First-principles data

- Ti3RuCd2 (space group No. 123): DFT (r2SCAN) lowest optical-branch frequency at the BZ center (negative for an imaginary mode) 76.95 cm-1
- Ti2MoAu (space group Fm-3m): sX-LDA cell volume per atom 15.5 Å3/atom
- BeAg2SnS4 (space group No. 121): PET-OMAD-S (machine-learned potential) cell volume per atom 20.5 Å3/atom
- Ge2Zn3O5 (space group No. 8): DFT (r2SCAN) (remark: doubtful) orientationally averaged effective hole mass (harmonic average) 2.066 mₑ
- HfIn3 (space group Fmmm): SG4 electronic DOS in a window of about ±0.4 eV centered on the Fermi energy 0.358 states/eV per atom
- PbCdSnTe3 (space group No. 44): HSEsol calculated bandgap 0.00 eV
- indium arsenate (space group No. 65): mBJ m_e* 0.28 mₑ
- Hf2ZrZn3Al6 (space group C2/m): hybrid DFT (HSE06) calculated bandgap 0.00 eV
- Nb2PtNi (space group No. 139): DFT (PBEsol) bulk modulus 231 GPa
- cobalt(II) sulfide (space group No. 216): rev-vdW-DF2 (remark: without LO-TO splitting) top zone-centre optical mode 400 cm-1
- Ta3Mo5 (space group P-4m2): PET-OMAD-S (machine-learned potential) lowest optical-branch frequency at the BZ center (negative for an imaginary mode) 117.1 cm-1
- Ga5P2AsSb2 (space group I-4m2): PET-MAD-S 1.6 (machine-learned potential) lowest optical-branch frequency at the BZ center (negative for an imaginary mode) 53.47 cm-1
- CdIn2SiN4 (space group No. 121), at 5 GPa: hybrid DFT (HSE06) calculated direct band gap 2.153 eV
- CdBiS2I (space group No. 12): DFT (r2SCAN) calculated direct band gap 1.958 eV
- HgB2C8N8 (space group P-3m1), -3% biaxial strain in the (0001) plane: PET-MAD-S 1.6+D3(BJ) (machine-learned potential) (remark: without LO-TO splitting) top zone-centre optical mode 2217 cm-1
- Cu2Al2SeS3 (space group No. 5), +1% [010] uniaxial strain: hybrid DFT (HSE06) lowest optical-branch frequency at the BZ center (negative for an imaginary mode) 73.46 cm-1